Calculated properties

monoclinic Ta2TiHfSi8 in Pm, no. 6, neutral Si monovacancy (VSi) (site 5 of 8), 24-atom supercell, referenced to the pure elements by PET-OMat-S (machine-learned potential) → defect formation energy 0.3 eV
Mn5O8 in C2/m, neutral O interstitial, 26-atom cell, Mn-rich by DFT (PBE) (remark: doubtful: this method may have relaxed the cell to another structure than the given one) → defect formation energy 4.8 eV
trigonal SnWS2Se2 in P3m1, no. 156, neutral S monovacancy (VS) (next to 3 W), 24-atom supercell, referenced to the pure elements by r2SCAN+rVV10 (remark: doubtful: it includes the strain energy of another functional's geometry) → defect formation energy 4.3 eV
tetragonal VGaMg2P4 in I-4, no. 82, neutral Ga monovacancy (v_{Ga}), 32-atom supercell, referenced to the pure elements by MACE-MPA-0 (machine-learned potential) → defect formation energy 2.1 eV
trigonal Al3In3PAs5 in P3m1, no. 156, neutral As on the In site (AsIn) (site 3 of 3), 36-atom supercell, referenced to the pure elements by DFT (PBEsol) (remark: doubtful: it includes the strain energy of another functional's geometry) → defect formation energy 1.4 eV
monoclinic Al6MoTi in C2/m, no. 12, neutral Mo on the Al site (MoAl) (next to 8 Al, 1 Mo and 3 Ti), 24-atom supercell, referenced to the pure elements by DFT (LDA) (remark: doubtful: it includes the strain energy of another functional's geometry) → defect formation energy 1.3 eV
rhombohedral Hf2CS in R-3m, no. 166, neutral H interstitial (H_{i}), 28-atom supercell, referenced to the pure elements by PET-MAD-S 1.6 (machine-learned potential) → defect formation energy 1.0 eV
hexagonal SiO2 in P6322, no. 182, neutral O monovacancy (VO) (site 2 of 2), in the silicon-rich limit, using a cell of 36 atoms by PBEsol+D3(BJ) (remark: doubtful: it includes the strain energy of another functional's geometry) → defect formation energy 1.1 eV
tetragonal ZnBeO2 in I-42d, no. 122, neutral Zn monovacancy (VZn), 32-atom supercell, referenced to the pure elements by DFT (LDA) (remark: doubtful: it includes the strain energy of another functional's geometry) → defect formation energy 5.5 eV
Li3Au in Fm-3m, neutral Li-on-Au antisite, 32-atom cell, Au-rich by MS2 (remark: doubtful: it includes the strain energy of another functional's geometry) → defect formation energy 2.0 eV
half-Heusler BiCuMg, neutral Bi monovacancy (VBi), 24-atom supercell, referenced to the pure elements by DFT (PBE) (remark: doubtful: it includes the strain energy of another functional's geometry) → defect formation energy 2.0 eV
CoNiSi4 in R-3m, neutral Ni vacancy, 24-atom cell, from the pure elements by LAK (remark: doubtful: it includes the strain energy of another functional's geometry) → defect formation energy 2.7 eV
orthorhombic PdHfSi in Pnma, no. 62, neutral Hf monovacancy (VHf), 24-atom supercell, referenced to the pure elements by DFT (PBEsol) (remark: doubtful: it includes the strain energy of another functional's geometry) → defect formation energy 4.5 eV
Sn in Fm-3m, neutral H interstitial, 27-atom cell, from the pure elements by DFT (LDA) (remark: doubtful: it includes the strain energy of another functional's geometry) → defect formation energy 0.4 eV
Nb, neutral vacancy (VNb), 32-atom supercell, referenced to the pure elements by DFT (PBEsol) (remark: doubtful: it includes the strain energy of another functional's geometry) → defect formation energy 2.9 eV [experimental value: Nb (bcc, Im-3m): vacancy formation energy 2.7 eV]
orthorhombic Co2BeO3 in Imm2, no. 44, neutral O monovacancy (VO) (next to 1 Be), 30-atom supercell, referenced to the pure elements by DFT (PBE) → defect formation energy 3.8 eV
GeSi2N4 in Pm, neutral N vacancy (site 8 of 8), 28-atom cell, from the pure elements by DFT (PBE) → defect formation energy 3.1 eV
trigonal CdPbI4 in P3m1, no. 156, neutral Cd on the Pb site (CdPb), 24-atom supercell, referenced to the pure elements by PET-OMat-S (machine-learned potential) (remark: doubtful: it includes the strain energy of another functional's geometry) → defect formation energy 0.1 eV
trigonal ordered Zr0.5Ti0.5N in P3m1, no. 156, neutral Zr monovacancy (VZr), 36-atom supercell, referenced to the pure elements by DFT (PBEsol) (remark: doubtful: it includes the strain energy of another functional's geometry) → defect formation energy 4.4 eV
trigonal WSeTe in P3m1, no. 156, neutral Se monovacancy (VSe) (site 4 of 4), 36-atom supercell, referenced to the pure elements by PET-MAD-S 1.6 (machine-learned potential) (remark: doubtful: it includes the strain energy of another functional's geometry) → defect formation energy 3.5 eV
wurtzite CdSe, neutral Cd monovacancy (VCd), in the cadmium-rich limit, using a cell of 36 atoms by DFT (PBEsol) → defect formation energy 3.3 eV
orthorhombic TaLi3O4 in Pmn21, no. 31, neutral Ta self-interstitial (Ta_{i}), 32-atom supercell, referenced to the pure elements by RPBE (remark: doubtful: it includes the strain energy of another functional's geometry) → defect formation energy 6.7 eV
rhombohedral Sb2Se2Te in R3m, no. 160, neutral Sb monovacancy (VSb) (next to 3 Se and 3 Te), 35-atom supercell, referenced to the pure elements by r2SCAN+rVV10 (remark: doubtful: it includes the strain energy of another functional's geometry) → defect formation energy 1.9 eV
rhombohedral AlNi2Ti2Sb in R3m, no. 160, neutral Al monovacancy (VAl), 24-atom supercell, referenced to the pure elements by DFT (PBEsol) → defect formation energy 4.2 eV